First-principles data

AgIn₄Rh₅ (space group #123); r²SCAN; a-axis lattice constant: 3.199 angstrom; c-axis length: 15.90 angstrom; density: 11.04 g/cm^3; mean nearest-neighbour distance: 2.733 angstrom; minimum nearest-neighbour distance: 2.691 angstrom
Hf₃Si (space group #223), Ge dopant on a Si site (Ge_Si), dopant: Ge, 12.5%; r²SCAN; a-axis lattice constant: 5.378 angstrom; average bond length at the dopant site (12 nearest neighbors): 3.031 angstrom; relative variation of the volume per atom: 0.393 %
ordered Mg₃Ga₀.₅Al₀.₅ (space group #123); r²SCAN; a-axis lattice constant: 4.361 angstrom; c-axis length: 8.584 angstrom
AsGa₄P₂Sb (space group #17), N dopant on a P site (N_P) (site 1 of 2), 1 of 8 replaced; r²SCAN; a-axis lattice constant: 5.639 angstrom; unit-cell edge length b: 11.17 angstrom; c-axis length: 5.621 angstrom; average bond length at the dopant site (4 nearest neighbors): 2.069 angstrom; relative variation of the volume per atom: -3.108 %
Cr₄CuInS₈ (space group #216), Cl dopant on a S site (Cl_S) (next to 3 Cr and 1 In), 1 of 16 replaced; r²SCAN; a-axis lattice constant: 10.13 angstrom; average bond length at the dopant site (4 nearest neighbors): 2.597 angstrom; relative variation of the volume per atom: 1.081 %
InSnSb (space group P3m1); r²SCAN; a-axis lattice constant: 4.337 angstrom; c-axis length: 5.441 angstrom; density: 6.657 g/cm^3; mean nearest-neighbour distance: 3.023 angstrom; minimum nearest-neighbour distance: 2.979 angstrom
AlC₂CrTi₄ (space group #187); PBEsol; a-axis lattice constant: 2.991 angstrom; c-axis length: 13.52 angstrom; density: 4.668 g/cm^3; mean nearest-neighbour distance: 2.262 angstrom; minimum nearest-neighbour distance: 2.067 angstrom
BiBrO₂Sr (space group #11), Sb dopant on a Bi site (Sb_Bi), 1 of 6 replaced; HSE06; a-axis lattice constant: 7.145 angstrom; unit-cell edge length b: 4.247 angstrom; c-axis length: 7.885 angstrom; average bond length at the dopant site (4 nearest neighbors): 2.099 angstrom; relative variation of the volume per atom: -0.511 %
Au3Ag7In2 (space group P2/m), Sn substituting for In, 1 in 4; r²SCAN; a-axis lattice constant: 3.928 angstrom; unit-cell edge length b: 4.137 angstrom; c-axis length: 14.71 angstrom; average bond length at the dopant site (8 nearest neighbors): 2.873 angstrom; relative variation of the volume per atom: 0.139 %
AtCoO₆Ra (space group #149); r²SCAN; a-axis lattice constant: 5.192 angstrom; c-axis length: 6.050 angstrom
CdHg₃STe₃ (space group #38), Ag dopant on a Cd site (Ag_Cd), 1 of 4 replaced; r²SCAN; a-axis lattice constant: 4.490 angstrom; unit-cell edge length b: 9.039 angstrom; c-axis length: 12.82 angstrom; average bond length at the dopant site (4 nearest neighbors): 2.723 angstrom; relative variation of the volume per atom: -1.055 %
Sc4PSe2S (space group P2/m); r²SCAN; a-axis lattice constant: 6.536 angstrom; unit-cell edge length b: 3.771 angstrom; c-axis length: 6.640 angstrom
ordered La₄As₂.₅P₀.₅ (space group #82); r²SCAN; a-axis lattice constant: 9.179 angstrom; c-axis length: 9.231 angstrom
Mg₂Rh (space group #189); r²SCAN; a-axis lattice constant: 7.460 angstrom; c-axis length: 3.133 angstrom; density: 5.000 g/cm^3; mean nearest-neighbour distance: 2.694 angstrom; minimum nearest-neighbour distance: 2.612 angstrom
Hg₃MgTe₆Zn₂ (space group #156), Ga dopant on a Hg site (Ga_Hg) (site 1 of 3), 1 of 9 replaced; r²SCAN; a-axis lattice constant: 4.526 angstrom; c-axis length: 22.19 angstrom; average bond length at the dopant site (4 nearest neighbors): 2.701 angstrom; relative variation of the volume per atom: -0.125 %
Mo₂O₉Zn₃ (space group #11), Hg dopant on a Zn site (Hg_Zn) (site 3 of 3), 1 of 6 replaced; PBEsol; a-axis lattice constant: 7.828 angstrom; unit-cell edge length b: 7.250 angstrom; c-axis length: 8.336 angstrom; average bond length at the dopant site (5 nearest neighbors): 2.243 angstrom; relative variation of the volume per atom: 3.140 %